GFN1-xTB (tight binding) gives trigonal ordered NbSe0.5S1.5 (P-3m1, no. 164) a V/N of 16 Å³ per atom.
Stillinger-Weber (force field) predicts that Hg3Zn3Se3STe2 (Cm) has a shear modulus (VRH average) of 23.62 GPa, an aggregate Young's modulus Y (VRH) of 62.81 GPa, an ω_max(Γ) of the simulation cell of 408.3 cm-1, an excess enthalpy over a mechanical mixture of Cm Hg3Zn3Se4Te2 and Cm Hg3Zn3S4Te2 of -2.712 meV/atom, a Poisson's ratio (Voigt–Reuss–Hill average) of 0.330 and a polycrystalline P-wave velocity of 3.682 km s⁻¹.
DFT-HSE06 gives tetragonal ZrVAg (P4/nmm, no. 129) a mean density of states in a window of roughly ±0.2 eV centred on EF of 0.709 states/eV per atom.
HSE12s gives cubic Ca2AgIn (Fm-3m, no. 225) an incompressibility of 35 GPa.